compound & symmetry & theory & remark & ΔHf [eV per atom] \\
\hline
SnAu3Ag & C2/c, No. 15 & DFT-LDA & doubtful: it includes the strain energy of another functional's geometry & -0.08 \\
Mg2GeSiN4 & Pmn21, No. 31 & PET-OMAD-S (machine-learned potential) & - & -0.96 \\
V3Ti5O16 & P1, No. 1 & r2SCAN meta-GGA & - & -3.05 \\
Hf2Cu2GeSiBiSb & I212121, No. 24 & DFT-LDA & doubtful: it includes the strain energy of another functional's geometry & -0.19 \\
Al6Cu3Sr2 & P-62m, No. 189 & HSE06 hybrid DFT & doubtful: it includes the strain energy of another functional's geometry & -0.23 \\
ZnBa2NAs & P21/m, No. 11 & r2SCAN meta-GGA & - & -0.94 \\
Pd2Pb & Pnma & r2SCAN meta-GGA & doubtful: it includes the strain energy of another functional's geometry & -0.25 \\
Zn4La2MgSi3 & P-4m2, No. 115 & r2SCAN meta-GGA & - & -0.46 \\
PtNiCoSi3 & Pm, No. 6 & rSCAN & doubtful: it includes the strain energy of another functional's geometry & -0.44 \\
Ni3Sc2Si & P63/mmc, No. 194 & SOGGA & doubtful: it includes the strain energy of another functional's geometry & -0.79 \\
Au2ScMg & Fm-3m, No. 225 & HSE06 hybrid DFT & doubtful: it includes the strain energy of another functional's geometry & -0.76 \\
Zn3Mg2S4O & C2, No. 5 & DFT (PBEsol) & - & -1.22 \\